V2CrB6 (space group P6/mmm) was studied in r2SCAN+SOC, where its net magnetic moment equals 0.15 μB/atom.
W$_{2}$AlInO$_{8}$ (tungsten aluminum indium oxide) (space group Cm, No. 8) was studied in r2SCAN-L, where its onset of strong absorption (10 per μm) equals 2.899 eV, its reflectance at 589 nm equals 22.64 %, its refractive index at 589 nm equals 2.815, its extinction coefficient at 589 nm equals 0.040, its refractive index at 193 nm equals 1.790 and its extinction coefficient at 193 nm equals 0.761.
CaCuBi (space group P63mc) was studied in PET-OMat-S (machine-learned potential), where its shear modulus (Hill average) equals 28.63 GPa, its Young's modulus (Hill average) equals 71.29 GPa, its energy relative to the P63/mmc structure equals -14.59 meV/atom, its Poisson's ratio (Hill average) equals 0.245, its longitudinal speed of sound in a polycrystal equals 3.454 km/s and its transverse speed of sound in a polycrystal equals 2.008 km/s.
CuAu-I-type MnNi (using the RuMn cell parameters) was studied in DFT (PBEsol), where its density of states within about 0.4 eV of the Fermi level equals 1.107 states/eV per atom, its shear modulus (Hill average) equals 73.10 GPa, its Young's modulus (Hill average) equals 175.2 GPa, its largest spin moment on one atom equals 3.196 μB, its Poisson's ratio (Hill average) equals 0.199 and its longitudinal speed of sound in a polycrystal equals 5.018 km/s.